- Ag3Pd2Mg3 (P-62m): PBEsol bulk modulus K 92 GPa
- β-tin, -1% uniaxial strain along [001]: r2SCAN average DOS within approximately ±0.2 eV of the Fermi level 0.443 states/eV per atom, average v_F 13.34 10⁵ m/s, strain-induced change in total energy 0.608 meV/atom, σ (uniaxial, tension positive) -0.673 GPa
- SnSSe (I4_1md), +1.5% uniaxial strain along [110]: PET-MAD-S 1.6 (machine-learned potential) directionally averaged lattice thermal conductivity κ_L at 300 K 4.124 W/m-K, κ_lat ⊥ c at 300 K 4.151 W/m-K, lattice contribution to the c-axis thermal conductivity at 300 K 4.070 W/m-K, orientation-averaged phonon thermal conductivity at 300 K for isotopically pure material 4.173 W/m-K
- Sn2Ge3SiN8 (R3m): PBEsol (remark: doubtful: two programs disagree under PBEsol) enthalpy of formation -0.1 eV/atom
- Al2GaB2P5 (R3m), on the lattice of GaAl2B2As5: HSE06 calculated smallest direct gap 1.555 eV
- ordered Rb0.5K0.5LiSe (P4mm), -3% biaxial strain in the (110) plane: r2SCAN+D3(BJ) static relative permittivity 7
- WYO4 (C2/c): PBEsol volume 12 Å³ per atom
- ordered Be2Si0.5Ge0.5 (R-3m): r2SCAN enthalpy of formation 0.2 eV/atom